Simulation summary

| Compound | Case | Functional | Remark | Result | expt. |
|---|---|---|---|---|---|
| hexagonal gallium nitride | lithium at the gallium position (Li(Ga)), spin-polarized, total moment 2 μB at charge state 0 and 1 μB at charge state -1 | HISS | this method missed its lab check | (0/-) CTL above the VBM 0.99 eV; (0/-) CTL below the CBM 3.06 eV | GaN (P63mc): defect level above the valence band 0.75 eV (for Li, acceptor, approximate, from broad PL band assuming conduction band to acceptor recombination, photoluminescence) |
| TiCl2 adsorbed on Si-terminated C49-TiSi2(021) (axes a < c < b) | - | optB88-vdW//rev-vdW-DF2 | the same calculation in rev-vdW-DF2 missed its lab check | ΔE_f (vs. Ti(s), HCl(g), H₂(g)) -3.90 eV | - |
| cleavage of hydrogen from surface-bound H₂O, with OH and H both staying adsorbed, on NbSi₂(101̄2) terminated by silicon | - | optB88-vdW//rev-vdW-DF2 | the same calculation in rev-vdW-DF2 missed its lab check; a lower path, on which other bonds change too, may exist | activation energy from the adsorbed reactant 0.65 eV; transition-state energy referenced to the vapor-phase reactant 0.18 eV | - |
| hydroxylated α-quartz SiO₂(0001) (9.7 geminal silanols/nm²) | etch step (*O)2Si(OH)2 + H2O(g) + NH3(g) → (*O)Si(OH)3 + *OH + NH3(g) (H2O breaking the Si-O back bond, with NH3 as the proton's relay), 1.44 nm² surface cell | HSE06-D3(BJ)//r2SCAN+rVV10 | r2SCAN+rVV10 missed its lab check on barriers | activation energy E_a with respect to the adsorbed reactant state 1.48 eV; barrier height relative to the separated reactants 0.36 eV; reverse activation barrier with respect to the adsorbed final state 0.14 eV | - |